Simulation summary

compound  space group  system  method  remark  result
monoclinic hafnium oxide  -  Hf-site Al complexed with Cu in an interstitial position (Al_Hf–Cu_i), charge +3, spin 1/2, about C1 symmetry, nucleus: O with 3 Hf at 2.05 to 2.14 Å, 2.53 Å from the atom with the most spin  HSE06  -  p-orbital spin population in the atom's PAW sphere 0.104 electrons
monoclinic ZrO2  P21/c  Ca on Zr's site, charge -1, spin 1/2, about C1 symmetry, nucleus: O with 2 Zr at 2.12 to 2.22 Å and 1 Ca at 2.28 Å, with the most spin  HSE06  this charge is never the stable one  isotropic ¹⁷O HFCC -40.5 MHz; ¹⁷O anisotropic hfi parameter (A∥ − a)/2 -125 MHz; e²qQ/h for ¹⁷O -15.3 MHz; electric field gradient asymmetry parameter 0.12; ∫(ρ↑ − ρ↓) dV over the atom's Voronoi cell 0.859 electrons; l = 0 projected spin population in the atom's PAW sphere 0.011 electrons
c-boron nitride  -  N-site Br (BrN), with the pure elements as reservoirs  r2SCAN with HSE06 band edges  not converged with the cell's size; an unsure finite-size correction; not checked against measurements  formation energy (E_F = E_g/2) 12.45 eV; ground-state defect charge for E_F − E_V = E_g/2 2 e
amorphous In-Ga-O with In:Ga = 1:1  -  Ga atom (bonded to 4 O; to 5 O without the defect; 2.03 Å from the defect) at an O vacancy (charge +2; the missing O was bonded to 2 In and 2 Ga; nearest metals Ga at 2.0 Å, Ga at 2.1 Å, In at 2.4 Å, In at 2.5 Å and Ga at 3.2 Å)  r2SCAN  not checked against measurements; a learned potential made the glass; without the cell's charged background, about 0.2 eV higher per unit of positive charge; with the core hole its sign may differ  Ga 1s BE shift (initial state only) vs. mean Ga BE of the defect-free film 0.00 eV; Ga 1s BE shift (initial state only, same atom, defective minus pristine) 0.11 eV